Relaxed structures from a DFT study of a Si vacancy near the interface of Si3N4 on Si(111)

They can include metastable forms and reference structures, such as a clean host or a free molecule. Learned potentials proposed many of the starting structures, and made any amorphous part.

A periodic cell (H25N83Si171, charge +2), relaxed in r2SCAN:
279
Lattice="11.5491 0 0 0 13.3358 0 -0.9832 0.6514 26.3475" pbc="T T T"
Si 1.603 3.389 0.49
Si 7.423 6.503 0.47
Si 11.133 6.679 0.482
Si 3.61 6.93 0.58
Si 3.481 0.186 0.738
Si 11.209 0.31 0.715
Si 5.269 3.604 0.693
Si 1.785 10.179 0.672
Si 5.69 10.216 0.717
Si 9.318 10.231 0.934
Si 9.347 3.377 0.985
Si 7.474 0.183 1.135
Si 1.64 5.684 1.191
Si 11.316 8.992 1.275
Si 7.473 8.85 1.395
Si 5.437 5.755 1.542
Si 3.69 9.105 1.474
Si 1.568 12.401 1.487
Si 3.483 2.377 1.558
Si 7.259 2.478 1.602
Si 9.32 5.648 1.617
Si 5.452 12.41 1.554
Si 11.325 2.406 1.718
Si 9.421 12.422 1.79
Si 1.679 5.668 3.685
Si 11.328 8.99 3.733
Si 3.644 9.048 3.84
Si 7.455 8.959 3.804
Si 3.563 2.37 3.912
Si 7.388 2.406 3.949
Si 5.513 5.724 3.91
Si 1.637 12.388 3.87
Si 5.485 12.4 3.9
Si 11.314 2.363 4.033
Si 9.357 5.674 3.977
Si 9.427 12.378 4.074
Si 1.702 7.883 4.544
Si 9.404 7.92 4.643
Si 7.427 11.23 4.601
Si 3.576 11.271 4.642
Si 5.489 1.277 4.729
Si 3.572 4.591 4.661
Si 11.344 4.599 4.705
Si 5.53 7.932 4.691
Si 11.335 11.195 4.681
Si 1.682 1.246 4.766
Si 9.335 1.289 4.752
Si 7.404 4.595 4.769
Si 1.714 7.872 6.938
Si 5.529 7.918 7.046
Si 9.394 7.893 7.015
Si -0.222 11.239 7.022
Si 7.426 11.246 6.976
Si 3.604 11.275 6.997
Si 1.7 1.25 7.123
Si 5.522 1.266 7.088
Si 9.352 1.255 7.101
Si -0.2 4.558 7.095
Si 3.604 4.555 7.064
Si 7.42 4.564 7.136
Si 1.705 10.108 7.707
Si 9.367 10.138 7.716
Si -0.204 6.79 7.794
Si 3.619 6.769 7.823
Si 7.441 6.801 7.833
Si 5.511 10.152 7.798
Si -0.248 13.481 7.843
Si 9.379 3.468 7.876
Si 3.629 13.478 7.873
Si 7.423 13.457 7.871
Si 1.726 3.453 7.985
Si 5.494 3.451 7.992
Si 1.71 10.119 10.021
Si 9.37 10.137 10.038
Si -0.186 6.768 10.15
Si 9.379 3.45 10.238
Si 3.65 6.735 10.2
Si 7.433 6.779 10.188
Si 5.518 10.133 10.154
Si -0.23 13.506 10.211
Si 3.658 13.471 10.232
Si 7.419 13.442 10.262
Si 1.759 3.423 10.429
Si 5.52 3.421 10.445
Si -0.228 9.039 10.726
Si 3.578 8.98 10.838
Si 7.465 9.025 10.847
Si 1.72 12.327 10.838
Si 9.392 5.701 10.889
Si 9.395 12.328 10.884
Si -0.259 2.405 11.111
Si 1.735 5.701 11.089
Si 5.499 12.295 11.101
Si 7.494 2.318 11.152
Si 5.551 5.68 11.176
Si 3.661 2.217 11.389
Si -0.256 9.095 13.008
Si 3.487 9.01 13.149
N 3.649 1.857 13.224
Si 9.4 5.805 13.202
Si 7.435 9.082 13.161
Si 9.401 12.328 13.202
Si 1.722 12.4 13.155
Si -0.139 2.558 13.505
Si 1.808 5.818 13.495
Si 5.409 12.272 13.518
Si 7.47 2.341 13.572
Si 5.612 5.724 13.63
Si 1.989 1.351 13.775
Si 9.397 8.057 13.893
Si -0.167 11.278 13.908
Si 5.454 8.134 14.035
Si 5.142 1.211 14.108
Si 1.541 8.094 14.12
Si 7.471 11.252 14.053
Si 3.409 11.092 14.165
Si 9.62 1.05 14.288
Si 7.675 4.675 14.348
Si -0.221 5.038 14.266
Si 3.66 4.959 14.662
N 2.033 1.488 15.528
H 7.656 11.03 15.518
N 9.694 8.232 15.609
N 5.437 8.781 15.63
N 0.177 11.25 15.638
H 7.113 2.157 15.701
N 1.049 8.452 15.828
N 3.012 10.475 15.816
N 4.786 1.187 15.94
N -0.526 5.884 15.868
N 9.895 13.606 15.861
H 1.128 1.603 15.966
N 8.114 4.814 16.043
H 9.359 9.112 15.992
H 6.25 8.543 16.193
Si -0.414 7.639 16.348
Si 1.342 10.131 16.342
Si 3.335 1.811 16.483
Si 4.314 9.603 16.637
N 7.144 2.256 16.716
Si 9.726 5.029 16.683
Si -0.544 12.423 16.681
H -0.25 3.304 16.832
N 10.293 3.407 16.877
Si 3.964 4.505 17.091
Si 7.1 3.93 17.212
N 7.059 13.01 17.206
Si 8.79 13.36 17.178
Si 5.992 1.134 17.295
N 5.572 4.548 17.341
H 3.199 7.673 17.496
H 8.203 7.878 17.546
H 3.474 12.269 17.501
H 1.946 5.604 17.616
N 3.198 2.926 17.701
N 5.218 10.596 17.684
N 9.69 11.92 17.664
N 3.659 8.53 17.781
N 0.66 13.104 17.756
N 2.88 5.52 18.003
N 0.993 10.426 18.03
Si 6.618 11.517 18.019
N 10.847 8.17 18.065
N 9.568 5.82 18.2
H 0.267 0.56 18.264
Si 9.627 2.727 18.303
N 9.349 1.056 18.422
Si 9.28 7.45 18.43
N 7.854 10.38 18.521
N 3.217 12.176 18.48
N 8.122 3.609 18.617
Si 1.551 11.96 18.715
N 5.076 1.46 18.888
H 10.038 5.375 18.983
Si 0.088 9.362 19.054
Si 9.247 11.233 19.141
H 0.149 3.481 19.214
Si 4.46 11.198 19.195
Si 4.433 8.41 19.297
Si 3.736 2.633 19.352
N 6.124 8.141 19.359
N 5.896 12.123 19.44
H 7.284 1.053 19.487
N -0.637 2.895 19.464
Si 3.041 5.609 19.717
Si 7.341 9.277 19.675
Si 8.65 0.679 19.933
H 1.821 1.398 19.912
N 8.471 7.8 20.007
N 10.343 10.177 20.012
N 3.689 7.145 20.119
Si 5.553 13.637 20.111
N 4.047 4.195 20.188
Si 7.765 4.208 20.154
N 6.571 5.445 20.232
N 4.13 9.843 20.264
N 8.579 12.346 20.311
N 2.444 2.044 20.395
N 1.185 9.026 20.361
N 1.496 11.99 20.438
N 1.508 6.131 20.524
Si 6.815 7.038 20.466
Si 2.197 7.709 20.837
H 9.064 7.907 20.839
N 9.259 4.547 20.916
Si 10.338 3.159 21.044
N 9.107 1.833 21.135
N 6.74 3.28 21.208
Si 5.477 4.448 21.192
N 7.192 9.955 21.21
N 4.348 12.94 21.191
Si 1.355 10.512 21.381
N 6.494 0.723 21.52
Si 2.754 12.529 21.603
Si 7.745 11.555 21.714
N 0.358 3.922 21.781
Si 10.213 10.113 21.795
Si 0.663 5.589 21.906
Si 7.558 1.993 21.957
Si 3.765 9.677 22.039
Si 2.035 2.041 22.146
N 6.515 7.375 22.138
N 2.737 10.966 22.342
N 2.737 8.279 22.377
Si 9.402 5.064 22.508
N 10.702 6.21 22.529
Si 6.594 8.997 22.549
N 0.148 10.454 22.528
Si 5.455 13.157 22.518
N 9.121 11.182 22.603
N 2.403 13.747 22.68
N 5.155 5.02 22.839
N 9.605 8.708 22.764
N 6.525 11.937 22.977
H 2.613 5.513 23.091
N 5.077 9.588 23.064
N 0.569 1.932 23.165
N 3.293 2.749 23.204
N 9.926 3.599 23.338
N 8.035 5.524 23.315
N 1.693 5.911 23.276
Si 6.436 6.132 23.389
Si 0.083 3.538 23.484
N 7.774 1.913 23.648
Si 10.481 7.485 23.662
Si 1.979 7.565 23.782
Si 8.906 9.939 23.8
N 4.917 0.593 23.954
Si 3.26 1.117 23.971
Si 4.362 3.884 23.98
N 0.425 8.22 24.134
N 7.283 9.568 24.076
Si 5.946 10.699 24.064
Si 0.197 9.959 24.189
Si 6.314 1.531 24.537
Si 9.1 2.668 24.557
N 5.567 2.996 24.84
Si 0.559 1.707 24.871
N 10.176 10.184 24.911
Si 8.341 5.711 25.001
H 3.907 7.999 24.985
H 2.053 11.175 24.995
N 9.673 6.879 25.137
N 0.602 3.493 25.153
H 6.248 3.664 25.2
N 6.717 6.457 25.157
N 2.964 7.677 25.182
H 4.921 12.28 25.226
N 2.144 1 25.342
N 10.325 1.467 25.328
H 3.339 5.58 25.323
N 1.144 10.834 25.282
H 10.136 11.111 25.321
N 3.857 4.711 25.382
N 5.062 11.281 25.38
N 8.545 4.038 25.576
H 7.626 13.324 25.574
N 7.016 0.752 25.836
H 8.139 11.266 25.843

A periodic cell (H25N83Si171), relaxed in r2SCAN:
279
Lattice="11.5491 0 0 0 13.3358 0 -0.9832 0.6514 26.3475" pbc="T T T"
Si 1.601 3.382 0.501
Si 7.413 6.498 0.459
Si 11.126 6.677 0.485
Si 3.603 6.923 0.576
Si 11.216 0.307 0.734
Si 5.261 3.593 0.7
Si 1.781 10.178 0.667
Si 5.681 10.207 0.715
Si 3.486 0.182 0.768
Si 9.309 10.23 0.93
Si 9.327 3.382 1.008
Si 7.479 0.184 1.149
Si 1.628 5.68 1.191
Si 11.305 8.994 1.269
Si 7.46 8.847 1.393
Si 5.424 5.75 1.536
Si 3.677 9.099 1.47
Si 1.565 12.392 1.497
Si 3.472 2.377 1.579
Si 7.239 2.475 1.616
Si 9.297 5.655 1.618
Si 5.455 12.404 1.556
Si 11.307 2.405 1.726
Si 9.419 12.415 1.804
Si 1.637 5.672 3.681
Si 11.293 8.999 3.725
Si 7.417 8.971 3.799
Si 3.609 9.053 3.834
Si 3.524 2.377 3.926
Si 5.47 5.732 3.905
Si 1.602 12.387 3.872
Si 5.455 12.406 3.903
Si 7.342 2.412 3.96
Si 11.27 2.371 4.036
Si 9.297 5.689 3.971
Si 9.393 12.381 4.086
Si 1.664 7.888 4.534
Si 9.362 7.935 4.631
Si 7.388 11.238 4.612
Si 3.541 11.275 4.642
Si 5.444 1.281 4.742
Si 3.528 4.601 4.663
Si 11.277 4.614 4.678
Si 5.492 7.942 4.688
Si 11.298 11.197 4.688
Si 1.634 1.247 4.757
Si 9.289 1.295 4.756
Si 7.346 4.601 4.778
Si 1.659 7.879 6.922
Si 5.474 7.941 7.041
Si 9.332 7.918 6.994
Si 11.274 11.249 7.026
Si 3.551 11.289 6.997
Si 7.372 11.266 6.988
Si 1.629 1.259 7.102
Si 5.452 1.28 7.101
Si 9.282 1.27 7.104
Si 3.534 4.569 7.061
Si 7.322 4.572 7.147
Si 11.241 4.584 7.05
Si 1.653 10.111 7.695
Si 9.31 10.154 7.72
Si -0.277 6.809 7.759
Si 3.565 6.787 7.815
Si 7.387 6.82 7.815
Si 5.455 10.174 7.81
Si 11.232 13.496 7.839
Si 1.604 3.481 7.894
Si 9.282 3.485 7.877
Si 3.552 13.492 7.874
Si 7.353 13.477 7.886
Si 5.396 3.45 8.039
Si 1.645 10.107 10.005
Si 9.304 10.156 10.043
Si -0.278 6.791 10.103
Si 9.219 3.466 10.242
Si 3.589 6.751 10.185
Si 7.362 6.803 10.161
Si 5.447 10.183 10.172
Si -0.316 13.529 10.205
Si 3.535 13.516 10.228
Si 1.566 3.47 10.278
Si 7.342 13.473 10.281
Si 5.313 3.386 10.523
Si -0.298 9.043 10.711
Si 3.524 8.995 10.839
Si 1.63 12.312 10.799
Si 9.312 5.724 10.877
Si 7.396 9.05 10.851
Si 9.318 12.348 10.887
Si 1.633 5.723 10.999
Si -0.403 2.441 11.091
Si 5.504 5.68 11.141
Si 5.399 12.367 11.11
Si 7.351 2.329 11.215
Si 3.266 2.255 11.414
Si -0.241 9.059 12.996
Si 1.662 12.428 13.106
Si 9.398 5.832 13.193
Si 3.498 9.057 13.153
Si 7.408 9.122 13.167
Si 9.382 12.342 13.208
Si 1.859 5.732 13.365
Si 1.86 1.459 13.522
Si -0.227 2.597 13.498
Si 5.362 12.42 13.526
Si 5.664 5.748 13.564
Si 7.563 2.316 13.66
Si 9.39 8.08 13.883
Si -0.186 11.245 13.878
Si 3.809 4.372 14.024
Si 5.46 8.114 14.015
Si 7.421 11.311 14.021
Si 1.583 8.03 14.082
Si -0.194 5.061 14.194
Si 3.399 11.155 14.156
Si 9.656 1.057 14.3
Si 5.41 1.355 14.325
Si 7.703 4.674 14.349
N 2.295 1.389 15.233
H 2.279 0.416 15.527
H 7.584 11.099 15.491
N 3.548 3.879 15.632
N 9.713 8.243 15.6
N 5.419 8.742 15.626
N 0.163 11.204 15.607
H 7.224 2.111 15.803
N -0.504 5.885 15.816
N 1.079 8.43 15.795
N 3.026 10.49 15.81
N 9.93 13.597 15.866
H 9.405 9.131 15.987
N 4.892 1.26 16.058
N 8.126 4.839 16.052
Si 3.436 2.233 16.191
H 6.202 8.447 16.206
Si -0.389 7.628 16.314
Si 1.356 10.118 16.314
Si 9.76 5.021 16.641
Si 4.332 9.611 16.63
H -0.269 3.192 16.671
Si -0.501 12.416 16.654
N 7.256 2.25 16.813
N 10.301 3.392 16.833
Si 4.024 4.366 17.239
Si 8.841 13.365 17.204
Si 7.139 3.941 17.256
N 7.115 13.017 17.274
Si 6.03 1.166 17.378
N 5.633 4.557 17.475
H 3.241 7.67 17.485
H 8.227 7.842 17.539
H 2.001 5.453 17.629
H 3.584 12.434 17.603
N 0.792 13.046 17.642
N 5.265 10.589 17.682
N 9.757 11.92 17.677
H 0.782 0.705 17.829
N 3.234 2.809 17.804
N 3.682 8.535 17.785
N 2.939 5.494 18.012
N -0.671 8.166 18.046
N 1.018 10.422 18.016
Si 6.665 11.517 18.04
N 9.642 5.808 18.17
Si 9.668 2.728 18.276
N 9.429 1.055 18.44
Si 9.32 7.429 18.411
N 7.902 10.368 18.527
N 3.281 12.169 18.535
N 8.196 3.63 18.644
Si 1.611 11.95 18.697
H 10.178 5.38 18.917
N 5.164 1.439 18.994
Si 0.124 9.35 19.039
Si 9.298 11.224 19.139
H 0.193 3.53 19.153
Si 4.51 11.162 19.197
Si 4.464 8.381 19.292
Si 3.755 2.531 19.39
N -0.581 2.936 19.421
N 6.16 8.121 19.356
H 7.37 1.069 19.546
N 5.944 12.077 19.49
Si 3.084 5.566 19.722
Si 7.382 9.259 19.673
Si 8.737 0.675 19.945
H 1.668 1.602 19.916
N 8.507 7.775 19.998
N 10.381 10.156 20.013
N 3.724 7.115 20.12
N 4.068 4.14 20.225
Si 7.806 4.192 20.174
Si 5.615 13.598 20.163
N 6.607 5.419 20.268
N 1.221 9.004 20.35
N 4.168 9.812 20.267
N 8.639 12.335 20.314
N 1.534 11.969 20.434
N 2.445 1.972 20.46
N 1.538 6.104 20.529
Si 6.847 7.016 20.462
Si 2.228 7.682 20.825
H 9.105 7.876 20.826
N 9.294 4.535 20.945
Si 10.395 3.176 20.993
N 9.197 1.83 21.158
N 6.788 3.246 21.226
Si 5.506 4.404 21.196
N 7.229 9.939 21.212
N 4.398 12.957 21.253
Si 1.386 10.494 21.369
N 6.591 0.666 21.568
Si 2.795 12.511 21.609
Si 7.769 11.554 21.709
N 0.349 3.915 21.791
Si 10.239 10.103 21.79
Si 0.678 5.577 21.907
Si 7.631 1.971 21.97
Si 3.794 9.646 22.034
N 6.543 7.359 22.134
Si 2.076 1.963 22.186
N 2.769 10.936 22.333
N 2.76 8.25 22.373
Si 9.436 5.045 22.536
N -0.825 6.208 22.536
Si 6.626 8.98 22.544
N 0.177 10.435 22.521
N 9.146 11.172 22.602
Si 5.511 13.143 22.565
N 2.434 13.68 22.749
N 5.18 4.992 22.845
N 9.629 8.7 22.765
N 6.554 11.898 23.006
H 2.632 5.502 23.084
N 5.102 9.554 23.067
N 0.604 1.918 23.186
N 3.334 2.698 23.228
N 8.055 5.511 23.323
N 1.709 5.889 23.281
N 9.961 3.632 23.426
Si 6.454 6.114 23.378
Si 0.107 3.523 23.495
N 7.823 1.913 23.669
Si 10.498 7.478 23.665
Si 1.994 7.549 23.776
Si 8.926 9.929 23.795
Si 3.303 1.079 24.013
Si 4.388 3.859 23.986
N 4.97 13.916 24
N 0.444 8.21 24.141
N 7.309 9.538 24.082
Si 5.964 10.661 24.073
Si 0.216 9.95 24.183
Si 6.361 1.54 24.554
Si 9.128 2.678 24.595
Si 0.591 1.702 24.894
N 5.607 3.002 24.855
N 10.194 10.178 24.909
Si 8.346 5.706 25.007
H 3.931 7.93 24.99
H 2.061 11.178 24.998
N 9.678 6.876 25.14
N 0.642 3.481 25.168
H 6.288 3.678 25.198
N 6.719 6.45 25.151
N 2.969 7.666 25.182
H 4.954 12.26 25.221
H 3.289 5.517 25.322
N 1.151 10.835 25.28
H 10.155 11.107 25.311
N 2.17 0.987 25.374
N 10.352 1.468 25.354
N 3.856 4.68 25.384
N 5.068 11.257 25.378
N 8.528 4.04 25.606
H 7.663 13.338 25.602
H 8.138 11.27 25.84
N 7.061 0.774 25.863

A periodic cell (H25N83Si171), relaxed in r2SCAN:
279
Lattice="11.5491 0 0 0 13.3358 0 -0.9832 0.6514 26.3475" pbc="T T T"
Si 7.413 6.513 0.445
Si 1.605 3.393 0.491
Si 11.127 6.69 0.471
Si 3.606 6.944 0.583
Si 3.486 0.194 0.741
Si 11.209 0.317 0.729
Si 5.269 3.616 0.678
Si 1.776 10.193 0.673
Si 5.681 10.219 0.712
Si 9.313 10.249 0.931
Si 9.348 3.385 0.98
Si 7.475 0.196 1.139
Si 1.635 5.7 1.182
Si 11.31 9.01 1.286
Si 7.467 8.866 1.39
Si 5.435 5.77 1.53
Si 3.68 9.123 1.48
Si 1.571 12.414 1.497
Si 5.455 12.417 1.547
Si 3.487 2.391 1.555
Si 7.259 2.493 1.599
Si 9.312 5.666 1.586
Si 11.325 2.419 1.72
Si 9.42 12.436 1.803
Si 1.683 5.72 3.678
Si 11.334 9.043 3.738
Si 7.456 9.004 3.799
Si 3.646 9.098 3.848
Si 3.571 2.413 3.909
Si 7.399 2.446 3.946
Si 9.366 5.732 3.936
Si 5.525 5.769 3.898
Si 1.644 12.431 3.881
Si 5.492 12.434 3.892
Si 11.324 2.41 4.035
Si 9.435 12.42 4.086
Si 3.578 4.642 4.644
Si 1.706 7.937 4.555
Si 9.407 7.973 4.629
Si 7.432 11.274 4.606
Si 5.497 1.31 4.715
Si 7.433 4.649 4.732
Si 11.338 4.657 4.675
Si 5.533 7.979 4.69
Si 11.343 11.244 4.704
Si 3.582 11.322 4.664
Si 1.69 1.291 4.772
Si 9.347 1.335 4.76
Si 3.615 4.632 7.038
Si 1.721 7.952 6.953
Si 5.532 7.985 7.045
Si 9.403 7.97 6.996
Si -0.211 11.308 7.049
Si 7.435 11.308 6.983
Si 3.615 11.357 7.027
Si 1.711 1.324 7.129
Si 5.539 1.317 7.068
Si 9.372 1.32 7.113
Si -0.209 4.648 7.053
Si 7.476 4.646 7.082
Si 9.371 10.205 7.731
Si 3.623 6.839 7.829
Si -0.206 6.871 7.785
Si 7.459 6.876 7.808
Si 1.718 10.191 7.751
Si 5.521 10.22 7.813
Si -0.229 0.217 7.874
Si 3.641 0.231 7.914
Si 5.559 3.531 7.867
Si 9.405 3.534 7.893
Si 1.698 3.553 7.92
Si 7.438 13.52 7.873
Si -0.173 6.866 10.133
Si 1.733 10.236 10.077
Si 9.375 10.211 10.059
Si 5.62 3.535 10.248
Si 3.643 6.798 10.201
Si 7.456 6.865 10.156
Si 5.522 10.221 10.174
Si -0.202 0.258 10.252
Si 3.678 0.294 10.29
Si 9.425 3.517 10.276
Si 1.716 3.609 10.321
Si 7.449 13.514 10.268
Si -0.219 9.129 10.732
Si 3.594 9.047 10.848
Si 9.408 5.79 10.879
Si 7.465 9.093 10.871
Si 9.419 12.398 10.899
Si 1.755 12.46 10.93
Si 3.676 2.555 11.132
Si 5.595 5.731 11.09
Si 1.705 5.828 11.139
Si 5.514 12.4 11.116
Si 7.519 2.376 11.162
Si -0.193 2.48 11.178
Si -0.255 9.169 13.018
Si 9.418 5.852 13.193
Si 3.467 9.044 13.158
Si 7.343 9.003 13.195
Si 9.417 12.328 13.222
Si 1.773 12.61 13.266
Si 4.241 3.088 13.424
Si 5.501 5.399 13.504
Si 1.97 5.796 13.527
Si 5.449 12.352 13.532
Si 7.677 2.289 13.637
Si -0.235 2.651 13.621
Si 9.382 8.097 13.875
Si -0.112 11.344 13.891
Si 5.345 7.913 14.013
Si 1.497 8.044 14.043
Si 7.456 11.208 14.023
Si -0.152 5.142 14.174
Si 3.424 11.145 14.169
Si 9.654 1.049 14.29
Si 5.547 1.273 14.263
Si 1.677 1.516 14.335
Si 7.712 4.641 14.282
N 3.006 2.688 14.592
H 7.628 11.03 15.501
N 9.692 8.237 15.602
N 5.345 8.591 15.622
N 0.191 11.244 15.645
H 7.184 2.084 15.763
N -0.487 5.891 15.839
N 1.049 8.435 15.8
N 3.019 10.456 15.813
N 9.889 13.577 15.875
N 1.904 1.098 16.003
N 4.888 1.184 15.991
N 8.184 4.778 15.997
H 9.39 9.131 15.981
Si 3.348 1.965 16.157
H 6.104 8.255 16.211
Si -0.407 7.627 16.31
Si 1.349 10.095 16.316
Si 9.8 4.995 16.626
Si 4.298 9.538 16.604
H 1.443 0.486 16.671
H -0.258 3.107 16.656
Si -0.59 12.364 16.682
N 7.208 2.214 16.778
N 10.348 3.377 16.902
Si 7.22 3.903 17.181
Si 8.779 13.342 17.182
Si 5.99 1.107 17.319
N 5.721 4.642 17.3
N 7.064 12.983 17.252
H 2.078 5.438 17.501
H 3.183 7.649 17.497
H 8.173 7.81 17.521
H 3.453 12.34 17.526
N 3.353 2.91 17.641
Si 4.181 4.413 17.616
N 9.64 11.869 17.649
N 5.217 10.543 17.656
N 3.634 8.507 17.795
N 0.547 12.99 17.873
N 2.949 5.535 18.012
N 1.008 10.355 18.031
Si 6.61 11.477 18.009
N 10.832 8.142 18.057
N 9.599 5.777 18.159
Si 9.683 2.687 18.306
N 9.382 1.016 18.437
Si 9.275 7.402 18.383
H 0.133 13.766 18.382
N 7.838 10.335 18.524
N 3.193 12.14 18.489
N 8.186 3.586 18.622
Si 1.534 11.88 18.738
N 5.083 1.403 18.939
H 10.173 5.386 18.898
Si 0.074 9.321 19.042
Si 4.441 11.144 19.148
Si 9.228 11.193 19.131
H 0.184 3.418 19.243
Si 3.711 2.493 19.307
Si 4.416 8.378 19.296
N 6.106 8.101 19.362
N 5.872 12.061 19.442
H 7.301 1.043 19.503
N -0.602 2.836 19.5
Si 2.998 5.605 19.734
Si 7.329 9.235 19.669
Si 8.662 0.646 19.931
H 1.717 1.427 19.891
N 8.463 7.756 19.981
N 10.334 10.149 20.009
N 4.069 4.156 20.07
Si 7.798 4.174 20.142
N 3.676 7.117 20.141
Si 5.55 13.572 20.13
N 6.588 5.403 20.215
N 4.114 9.813 20.26
N 8.568 12.31 20.306
N 2.405 2 20.378
Si 6.82 7 20.449
N 1.159 8.989 20.378
N 1.49 6.105 20.539
N 1.499 11.938 20.459
Si 2.183 7.693 20.848
H 9.067 7.862 20.803
N 9.277 4.511 20.928
Si 10.344 3.117 21.063
N 9.121 1.79 21.151
N 6.756 3.236 21.184
Si 5.494 4.399 21.151
N 7.189 9.915 21.208
N 4.348 12.919 21.225
Si 1.351 10.472 21.399
N 6.512 0.669 21.531
Si 2.752 12.491 21.611
Si 7.732 11.524 21.705
N 0.38 3.894 21.803
Si 10.205 10.091 21.786
Si 0.66 5.564 21.931
Si 7.566 1.951 21.95
Si 3.765 9.652 22.034
Si 2.014 2.007 22.142
N 6.513 7.337 22.122
N 2.729 8.26 22.382
N 2.735 10.932 22.364
Si 9.403 5.034 22.513
N 10.701 6.182 22.542
Si 6.594 8.958 22.543
N 0.134 10.435 22.534
Si 5.46 13.127 22.536
N 9.109 11.155 22.598
N 2.393 13.717 22.683
N 5.147 4.978 22.795
N 9.6 8.683 22.755
N 6.517 11.894 22.984
H 2.617 5.512 23.106
N 5.075 9.543 23.061
N 0.556 1.897 23.175
N 3.285 2.723 23.185
N 9.928 3.571 23.34
N 8.031 5.494 23.309
N 1.695 5.905 23.289
Si 6.43 6.097 23.366
Si 0.083 3.507 23.496
N 7.77 1.899 23.645
Si 10.474 7.47 23.66
Si 1.973 7.561 23.79
Si 8.898 9.912 23.792
Si 3.255 1.094 23.967
Si 4.353 3.863 23.958
N 4.917 13.913 23.962
N 0.416 8.207 24.137
N 7.278 9.528 24.074
Si 5.939 10.657 24.063
Si 0.182 9.947 24.194
Si 6.312 1.521 24.536
Si 9.095 2.65 24.56
N 5.557 2.985 24.825
Si 0.554 1.685 24.883
N 10.159 10.16 24.908
Si 8.329 5.7 24.997
H 3.903 8.009 24.98
H 2.035 11.168 24.986
N 6.7 6.44 25.132
N 9.66 6.874 25.127
N 0.608 3.476 25.155
H 6.229 3.657 25.193
N 2.96 7.69 25.183
H 4.922 12.257 25.204
N 2.147 0.989 25.342
N 10.319 1.456 25.335
H 3.341 5.578 25.298
N 1.125 10.834 25.279
H 10.112 11.08 25.328
N 3.86 4.71 25.355
N 5.049 11.257 25.366
N 8.541 4.029 25.569
H 7.638 13.335 25.584
N 7.022 0.761 25.84
H 8.141 11.288 25.838
